1. K2FeRuO6 (space group Fm-3m), 1 + 1 superlattice: DFT-PBEsol (remark: doubtful) net spin moment 0.23 μ_B/atom
2. Ag4PtAu (space group P-3m1), 3 + 3 superlattice: DFT-r2SCAN formation enthalpy -0.04 eV per atom
3. rhombohedral PtAuAg₂ (space group R3̄m), superlattice with 2/2 periodicity: MACE-MPA-0 (machine-learned potential) mean atomic volume 17.1 Å³/atom
4. hexagonal Hf₂Ru₂SiGe (space group P6̄m2), superlattice with 2/2 periodicity: MS-B86bl average DOS within approximately ±0.4 eV of the Fermi level 0.637 states/eV per atom
5. monoclinic Ba₄Sb₂Sn₂AsP (space group Pm), superlattice with 1/1 periodicity: optPBE-vdW mean atomic volume 39.1 Å³/atom
6. orthorhombic FeRuAlP (space group Pmm2), superlattice with 1/1 periodicity: DFT-r2SCAN (remark: doubtful) formation enthalpy -0.26 eV per atom
7. AgAuCu2Co2Sn2 (space group Pmmm), 1 + 1 superlattice: DFT-r2SCAN mean atomic volume 14.8 Å³/atom
8. VMoGe4 (space group Cmme), 2 + 2 superlattice: DFT-PBEsol mean atomic volume 14.6 Å³/atom
9. tetragonal ErVS₄ (space group I4₁/amd): r²SCAN0 net spin moment 0.50 μ_B/atom
10. BaHI (space group P4/nmm): DFT-PBEsol formation enthalpy -1.38 eV per atom
11. orthorhombic V₄Mo₂MnFe (space group Pmm2): DFT-r2SCAN (remark: doubtful: the cells may be in different spin or electronic states, so their differences needn't come from the stated change) formation enthalpy -0.06 eV per atom
12. tetragonal VZnCd₂ (space group P4/mmm): DFT-PBEsol average DOS within approximately ±0.4 eV of the Fermi level 0.681 states/eV per atom
13. orthorhombic CrFeIr₂ (space group Pmm2): WC average DOS within approximately ±0.4 eV of the Fermi level 0.952 states/eV per atom
14. monoclinic Sc₄Mn₄Si₃Ge (space group Pm): PET-OMat-S (machine-learned potential) formation enthalpy -0.62 eV per atom
15. trigonal Cd₂Hg₂SeTe₃ (space group P3m1), superlattice with 4/4 periodicity: DFT-r2SCAN formation enthalpy -0.39 eV per atom
16. monoclinic MgZn₃Hg₂S₂Se₄ (space group Cm): revTPSS (remark: doubtful: it includes the strain energy of another functional's geometry) formation enthalpy -0.59 eV per atom